DFT results

## Hf<sub>3</sub>Zr<sub>3</sub>Fe<sub>8</sub>In<sub>2</sub> [#8]
DFT (PBEsol) results
atomic volume: 14.8 Å³/atom